Crystal; Symmetry; Case; Method; Remark; Result
RhAl (rhodium aluminide); #221; suspended (100)-oriented film, 1.94 nm in thickness,, 13 atomic planes, top and bottom surfaces terminated by aluminum; r2SCAN; magnetic here, unlike the bulk, perhaps spuriously; density of states at the Fermi level 0.322 states/(eV atom)
InAs (F-43m) with O on 3.7% of the As sites (6.6×10²⁰ cm⁻³); -; periodic array of neutral dopants, at the undoped r2SCAN+rVV10 lattice, no spin-orbit coupling; HSE06 on r²SCAN geometries; "not checked against measurements; its carriers are neither clearly free nor bound; the conduction band edge is ill-defined"; "shift on doping of the lowest level into which the conduction band edge splits -0.844 eV; spectral weight of the lowest level into which the conduction band edge splits 53 %; shift on doping of the second-lowest level into which the conduction band edge splits 0.598 eV; spectral weight of the second-lowest level into which the conduction band edge splits 42 %"